Computed values

Within DFT-r2SCAN, a Cu2ZnCl4(101) slab (No. 121) (14.2 Å film) is found to have an electron affinity of 3.72 eV. Within rev-vdW-DF2, a two-dimensional crystal of HfSHBr (No. 160) (1 layer) (remark: doubtful) is found to have an electron affinity of 4.43 eV. a Na4GaI5(100) slab (No. 12) (13.1 Å film) was studied in DFT-r2SCAN, where its electron affinity equals 1.84 eV. Within r2SCAN+D3(BJ), a RbNa2TaSe4(100) slab (No. 121) (15.1 Å film) is found to have an electron affinity of 3.82 eV. Within vdW-DF3-opt1, a CaBiO2Cl(010) slab (No. 11) (4.1 Å film) is found to have an electron affinity of 3.20 eV. a Sr2SiF8(001) slab (No. 12) (8.7 Å film) was studied in sX-LDA, where its electron affinity equals 0.79 eV. A two-dimensional crystal of Pt2SSe2Te (No. 4) (1 layer) was studied in DFT-HSE06 (remark: doubtful), where its electron affinity equals 3.73 eV. Within DFT-r2SCAN, the (11-20) surface of FrK2H3 (P-3m1) (4.1 Å film) is found to have an electron affinity of 0.57 eV.